When Ge$_{4}$Pt$_{3}$RhY$_{2}$ (space group P-4m2, tetragonal) is calculated with DFT (r2SCAN), the interband ε$_{2}$ at 0.5 eV is 40, the interband ε$_{2}$ at 0.75 eV is 26, the interband ε$_{2}$ at 1 eV is 24, the interband ε$_{2}$ at 1.25 eV is 21, the interband ε$_{2}$ at 1.5 eV is 21 and the interband ε$_{2}$ at 2 eV is 16.